Computed values

1. orthorhombic Ta3NbP4(100) (Imm2, No. 44), t_film = 8.2 Å: HSE06 work function Φ 4.1 eV
2. monoclinic Zr5Ga2C3 (C2/m, No. 12), aluminum at the gallium position, on 1 of 6 sublattice sites: r2SCAN density of electronic states g(E) within roughly 0.4 eV on either side of the Fermi level 0.297 states/eV per atom
3. orthorhombic Be2SbN3 (Cmc2_1, No. 36): PET-OMat-S (machine-learned potential) volume per atom 10 Å³/atom
4. cubic manganese aluminum (Pm-3m, No. 221): r2SCAN density of electronic states g(E) within roughly 0.4 eV on either side of the Fermi level 0.512 states/eV per atom, near-E_F spin polarization -37.35 %, maximum local spin moment 3.331 μ_B; vs measured: MnAl (τ, P4/mmm): ordered moment = 1.94 μB (for Mn)
5. monoclinic La3YPt8 (Cm, No. 8), silver at the platinum position (site 1 of 4), on 1 of 24 sublattice sites: r2SCAN a 9.558 Å, lattice parameter b 5.517 Å, lattice parameter c 9.521 Å, doped-site bond distance d_avg, averaged over the 6 nearest neighbours 2.741 Å, relative change in mean atomic volume 0.469 %
6. orthorhombic Fr4AuCl3 (Cmmm, No. 65), neutral interstitial francium, supercell size: 32 atoms: PBEsol computed maximum gap around the Fermi energy 2.894 eV, computed E_gap (HOMO-LUMO) 0.000 eV
7. tetragonal MnPd4 (I4/m, No. 87): PBEsol (remark: not the ground state) wavenumber of the lowest-lying optical phonon at the Brillouin zone centre (negative if imaginary) 129.1 cm^-1
8. monoclinic TiCoNi4Al4(010) (Cm, No. 8), t_film = 8.1 Å: mBEEF (remark: doubtful: it includes the strain energy of another functional's geometry) surface formation energy 1.9 J m-2
9. Ag2Al (P4/nmm), (100) surface, 4.3 Å film: PBEsol surface formation energy 1.2 J m-2
10. tetragonal Sr2Sb2Te(101) (I4/mmm, No. 139), t_film = 12.5 Å: HSE06 computed smallest valence-to-conduction band gap at the same k-point 0.325 eV
11. trigonal TaNb2N3 (P-3m1, No. 164), bismuth at the niobium position (site 1 of 2), on 1 of 16 sublattice sites: PET-OMat-S (machine-learned potential) substitution energy E_sub 6.0 eV
12. monoclinic AgS2 (Cc, No. 9), chlorine at the sulfur position (site 3 of 4), on 1 of 32 sublattice sites: WC cell spin magnetic moment 1 μ_B, maximum local spin moment 0.332 μ_B
13. 2H-niobium(IV) sulfide, lithium at the niobium position, on 1 of 8 sublattice sites: r2SCAN-L density of electronic states g(E) within roughly 0.4 eV on either side of the Fermi level 0.605 states/eV per atom
14. YNiSn (P-62m), (10-10) surface, 6.2 Å film: r2SCAN surface formation energy 1.5 J m-2
15. tetragonal SnSi7 (I-42m, No. 121), gallium at the tin position, on 1 of 4 sublattice sites: r2SCAN a 5.539 Å, lattice parameter c 11.13 Å, doped-site bond distance d_avg, averaged over the 4 nearest neighbours 2.416 Å, relative change in mean atomic volume -1.358 %
16. monoclinic Pb3Sn3SeTe5 (P2/m, No. 10), indium at the lead position (next to 6 Te), on 1 of 6 sublattice sites: LAK (remark: doubtful: it includes the strain energy of another functional's geometry) substitution energy E_sub 0.5 eV